Calculated properties

Task: estimate the LDA result for MgNiO2 (space group P4/mmm) (remark: doubtful).
Answer: net spin moment 0.00 μ_B/atom